Simulation summary

1. AgGaO2 in Pna21, (010) surface, 10.6 Å film: EV93 conduction band minimum below the vacuum level 4.52 eV